Compound; Space group; Case; Functional; Remark; Result
3C-SiC; F-43m; Ag on Si's site, 3C polytype, charge -2, spin 1/2, about C3v symmetry, nucleus: C with 4 Si at 1.87 to 1.90 Å, 6.4 Å from the atom with the most spin, mean of 3 alike; r2SCAN on HSE06 geometries; in a test radical the isotropic part was over 25% off the all-electron value; "¹³C Fermi contact term a 10.3 MHz; axial component b of the carbon-13 hyperfine tensor (A∥ = a + 2b) 1.45 MHz"
C; Fd-3m; vacancy of C next to a vacancy of C, charge -1, spin 1/2, about Cs symmetry, nucleus: C with 4 C at 1.53 to 1.55 Å, 3.88 Å from the atom with the most spin, mean of 2 alike; HSE06; may be spin-contaminated; "¹³C Fermi contact term a -29.3 MHz; axial component b of the carbon-13 hyperfine tensor (A∥ = a + 2b) -4.09 MHz; spin density integrated over the atom's Voronoi cell -0.033 electrons; spin-up minus spin-down s occupation in the atom's PAW sphere -0.005 electrons; Np↑ − Np↓ in the atom's PAW sphere -0.021 electrons"